Simulation summary

formula	case	theory	remark	transition level ε(+1/−1) measured down from the CBM [eV]
fluorine substituting for oxygen in amorphous InGaZnO$_{4}$ with a low density of 5.24 g/cm³	at an O site originally bonded to Ga at 1.82 Å, Ga at 1.89 Å, Zn at 2.03 Å	r2SCAN	a learned potential made the glass; not checked against measurements; one site in one model; includes a lasting rearrangement of the glass	-0.71